Calculated properties

With r²SCAN+rVV10 shifted to the HSE06 gap, we obtain for ZrF₄·3H₂O (#2) a refractive index at 589 nm (at 54° from c) of 1.49, a refractive index at 589 nm (at 15° from a) of 1.51 and a refractive index at 589 nm (at 36° from c) of 1.58.

Calculations on YCuOS (#59) with r²SCAN yield an electrons per atom (filled shells, Y 4d) of 1.3, a band centre from the valence band top (filled shells, Y 4d) of -4.78 eV, an electrons per atom (filled shells, Cu 3d) of 9.8, a band centre from the valence band top (filled shells, Cu 3d) of -1.96 eV, an electrons per atom (filled shells, O 2p) of 4.9 and a band centre from the valence band top (filled shells, O 2p) of -4.60 eV.

Calculations on HfTiCoRh (#216) with r²SCAN yield a plasma frequency of 4.12 eV, a rms Fermi velocity of 4.04 ×10⁵ m/s, a resistivity times mean free path of 12.2 ×10⁻¹⁶ Ω m² and a spin polarisation of current of 43 %.

Calculations on the 119Sn Mössbauer spectrum of Sc₂Zr₃Sn₄ (#14) with r²SCAN yield a mean isomer shift against CaSnO3 or SnO2 of 1.79 mm/s.

Calculations on Y₂ZnSnGe (#59) with r²SCAN yield an interband ε2 (0.5 eV) of 32, an interband ε2 (0.75 eV) of 20, an interband ε2 (1 eV) of 21, an interband ε2 (1.25 eV) of 23, an interband ε2 (1.5 eV) of 23 and an interband ε2 (2 eV) of 19.

Calculations on CsPtO3 (P63/mmc) with HSE06 yield a calculated band gap of 1.0 eV.

With r²SCAN, we obtain for TiFeRhPt (#119) a mean interband ε2 from 800 to 2500 nm of 23.

With r²SCAN+rVV10, we obtain for KLiSr₂Cl₆ (#146) a volume of 29 Å³ per atom.

Calculations on K₂MoBr₅Cl (#5) with r²SCAN+U+rVV10 shifted to the HSE06 gap yield a refractive index at long wavelengths of 2.07, an electronic permittivity of 4.30, a refractive index at 589 nm of 2.07, a birefringence at long wavelengths of 0.200, a birefringence at 589 nm of 0.155 and an onset of direct absorption at 1 per μm of 1.38 eV.

Calculations on PbGe(PO₄)₂ (#12) with r²SCAN yield a field gradient Vzz (Pb) of -16.8 ×10²¹ V/m², a field gradient's asymmetry (Pb) of 0.21, a field gradient Vzz (Ge) of -3.55 ×10²¹ V/m², a field gradient's asymmetry (Ge) of 0.41, a quadrupole coupling size (Ge) of 16.8 MHz and a highest NQR line (Ge) of 2.77 MHz.

With r²SCAN with spin–orbit coupling, we obtain for KIn(SO₄)₂ (#12) a r2SCAN gap with the coupling of 4.81 eV.

With r²SCAN+U, we obtain for Ba₂MnNbO₆ (#62) an energy above hull of 1 meV/atom and a density of 6.40 g/cm³.

Calculations on YRhGe (#62) with r²SCAN yield a states at the Fermi level of 0.40 per eV per atom.

With r²SCAN, we obtain for TiPd₆Al₅ (#71) a reflectance (450 nm) of 48 %, a reflectance (550 nm) of 58 %, a reflectance (633 nm) of 64 % and a reflectance (650 nm) of 65 %.

Calculations on La₂Pt₄Zn₃In (#115) with r²SCAN yield a formation energy of -0.9 eV per atom.

With HSE06, we obtain for Fr₂NaAmF₆ (#225) a calculated band gap of 3.6 eV.

Calculations on Y₈Ge₅Sb (#82) with r²SCAN yield an elastic constant (C11) of 141 GPa, an elastic constant (C12) of 29.7 GPa, an elastic constant (C13) of 35.9 GPa, an elastic constant (C33) of 146 GPa, an elastic constant (C44) of 36.1 GPa and an elastic constant (C66) of 32.7 GPa.

Calculations on La₄Ti₃O₈S₄ (#5) with r²SCAN shifted to the HSE06 gap yield a refractive index at long wavelengths of 2.41, an electronic permittivity of 5.82, a refractive index at 589 nm of 2.55, a birefringence at long wavelengths of 0.122, a birefringence at 589 nm of 0.163 and an onset of direct absorption at 1 per μm of 2.87 eV.

With r²SCAN+rVV10, we obtain for Cs₂PdBi₂ (#63) a bulk over shear modulus of 2.10, a longitudinal sound speed of 2.06 km/s, a transverse sound speed of 1.11 km/s, a mean sound speed of 1.24 km/s, a Debye temperature of 108 K and a minimum lattice thermal conductivity of 0.20 W/(m K).

Calculations on Lu2Cu2In (P4/mbm) with r²SCAN yield a wavelength (dip in reflectance) of 480 nm and a reflectance (dip in reflectance) of 42 %.

Calculations on Zr5Ru3 (P4/mmm) with r²SCAN yield a states at the Fermi level per eV per atom of its element (Zr 4d) of 0.60 and a states at the Fermi level per eV per atom of its element (Ru 4d) of 0.40.

Calculations on La₂AuAl₇ (#99) with r²SCAN yield a plasma frequency of 2.58 eV, a rms Fermi velocity of 4.85 ×10⁵ m/s, a resistivity times mean free path of 38.5 ×10⁻¹⁶ Ω m², a lowest plasma frequency of 2.12 eV, a highest plasma frequency of 2.78 eV and a resistivity times mean free path along best axis of 34.6 ×10⁻¹⁶ Ω m².

Calculations on MgNb₂Rh₃Sb₃ (#9) with HSE06 yield a calculated band gap of 1.3 eV.

Calculations on Na₃Y₂ScO₆ (#12) with HSE06 yield a calculated least direct gap of 6.14 eV and a calculated band gap with spin-orbit coupling of 6.04 eV.